Calculated properties

Q: What does LDA give for tetragonal Nb2ScYO8 (space group #82) (remark: doubtful: it includes the strain energy of another functional's geometry)?
A: The energy of mixing from YNbO4 and ScNbO4 in the I41/a structure is 13.13 meV/atom.